First-principles data

a-B0.5Y0.32Al0.18O1.091N0.273 by r2SCAN+rVV10 (remark: a learned potential made the glass) => clamped-ion relative permittivity 3.27, static dielectric constant 10.3
amorphous 58.2ZnO-22.7Ga2O3-19.1In2O3 (mol%) by r2SCAN+rVV10 (remark: a learned potential made the glass) => 300 K min. thermal conductivity (Cahill-Pohl) 0.94 W m-1 K-1, high-temperature minimum thermal conductivity (Cahill model) 1.1 W m-1 K-1, P-wave velocity VP 5.05 km s⁻¹, shear-wave velocity VS 2.58 km s⁻¹